Simulation summary

compound & symmetry & case & theory & result & experimental value \\
\hline
BaHf$_2$O$_6$Pb & Amm2, no. 38 & - & MACE-MPA-0 (machine-learned potential) & frequency of the lowest Γ-point optical mode (negative values denote imaginary frequencies) -28.18 1/cm & - \\
zinc-blende SiGe & F-43m & +1.5% biaxial strain in the (001) plane & Tersoff (force field) & frequency of the lowest Γ-point optical mode (negative values denote imaginary frequencies) 431.8 1/cm & - \\
AuPdSn$_2$ & P$\bar{3}$m1, no. 164 & in the unit cell of AuCuSn$_2$ & PBE & frequency of the lowest Γ-point optical mode (negative values denote imaginary frequencies) 61.31 1/cm & - \\
Al$_4$As$_7$Ga$_4$Sb & Pm, no. 6 & - & PET-OMAD-S (machine-learned potential) & frequency of the lowest Γ-point optical mode (negative values denote imaginary frequencies) 44.86 1/cm & - \\
Li$_2$NbO$_6$V & R3, no. 146 & - & SevenNet-0 (machine-learned potential) & frequency of the lowest Γ-point optical mode (negative values denote imaginary frequencies) 127.3 1/cm & - \\
Al$_2$AsSb & R3m, no. 160 & (10$\bar{1}$0)-plane biaxial strain: +2.4%, cell clamped out of plane & PBEsol & frequency of the lowest Γ-point optical mode (negative values denote imaginary frequencies) 60.55 1/cm & - \\
BiO$_6$Sc$_3$ & R3, no. 146 & - & SevenNet-0+D3(BJ) (machine-learned potential) & frequency of the lowest Γ-point optical mode (negative values denote imaginary frequencies) 115.7 1/cm & - \\
rutile F$_2$Mg & P4$_2$/mnm, no. 136 & biaxial ε$_∥$ = +1.6%, (001) plane & PBE & frequency of the lowest Γ-point optical mode (negative values denote imaginary frequencies) 102.3 1/cm; average ε$_∞$ 1.965 & unstrained F2Mg (rutile, P42/mnm): electronic permittivity 1.91 \\
GaAl2As2Sb & P3m1 & - & LDA & frequency of the lowest Γ-point optical mode (negative values denote imaginary frequencies) 51.75 1/cm & - \\
wurtzite InSb & - & - & r2SCAN+rVV10 & frequency of the lowest Γ-point optical mode (negative values denote imaginary frequencies) 32.49 1/cm & - \\
AgCsO & I4/mmm, no. 139 & biaxial ε$_∥$ = +2%, (001) plane & PBE & frequency of the lowest Γ-point optical mode (negative values denote imaginary frequencies) 34.28 1/cm & - \\
AgInNa$_2$O$_2$ & I4mm, no. 107 & - & PBEsol & frequency of the lowest Γ-point optical mode (negative values denote imaginary frequencies) 36.74 1/cm & - \\
zinc-blende SZn & - & biaxial ε$_∥$ = -2%, (111) plane & PBE & frequency of the lowest Γ-point optical mode (negative values denote imaginary frequencies) 270.4 1/cm; average ε$_∞$ 5.918; n$_∞$ (orientational average) 2.433; Δn (n$_e$ − n$_o$) 0.039 & unstrained SZn (cubic, F-43m): refractive index 2.35 (at 633 nm, bulk, mean index); unstrained SZn (wurtzite, P63mc): size of the birefringence 0.004 (single crystal, at 1400 nm); unstrained SZn (zincblende, F-43m): electronic permittivity 5.07 \\
MoPtSi & F$\bar{4}$3m, no. 216 & - & LDA & frequency of the lowest Γ-point optical mode (negative values denote imaginary frequencies) 224.8 1/cm & - \\
CoCl2 & - & sheet & PBEsol & frequency of the lowest Γ-point optical mode (negative values denote imaginary frequencies) 157.5 1/cm & - \\
ZrSSe & P3m1 & - & MACE-MPA-0+D3(BJ) (machine-learned potential) & frequency of the lowest Γ-point optical mode (negative values denote imaginary frequencies) 130.3 1/cm & - \\
BaSr2O3 & P-3m1 & -3% uniaxial strain along [0001] & rigid-ion Morse (force field) & frequency of the lowest Γ-point optical mode (negative values denote imaginary frequencies) 92.49 1/cm & - \\
Cd$_2$HgSeTe$_2$ & I$\bar{4}$m2, no. 119 & - & PBEsol & frequency of the lowest Γ-point optical mode (negative values denote imaginary frequencies) 25.49 1/cm & - \\
GeSn$_2$Ta$_3$ & P3m1, no. 156 & - & PET-OMat-S (machine-learned potential) & frequency of the lowest Γ-point optical mode (negative values denote imaginary frequencies) 26.99 1/cm & - \\
Li$_2$O$_6$PTa & R$\bar{3}$, no. 148 & - & SevenNet-0 (machine-learned potential) & frequency of the lowest Γ-point optical mode (negative values denote imaginary frequencies) 125.0 1/cm & - \\
GeO$_3$Zr & Pm$\bar{3}$m, no. 221 & - & SevenNet-0 (machine-learned potential) & frequency of the lowest Γ-point optical mode (negative values denote imaginary frequencies) -290.9 1/cm & - \\
AgBF$_4$ & Cmcm, no. 63 & - & PBE & frequency of the lowest Γ-point optical mode (negative values denote imaginary frequencies) 22.64 1/cm; average ε$_∞$ 2.096; n$_∞$ (orientational average) 1.448 & - \\
Cd$_6$S$_5$Se & P$\bar{3}$m1, no. 164 & - & MACE-MPA-0 (machine-learned potential) & frequency of the lowest Γ-point optical mode (negative values denote imaginary frequencies) 35.52 1/cm & - \\
MgS$_4$Zn$_3$ & P3m1, no. 156 & - & PET-OMat-S (machine-learned potential) & frequency of the lowest Γ-point optical mode (negative values denote imaginary frequencies) 53.96 1/cm & - \\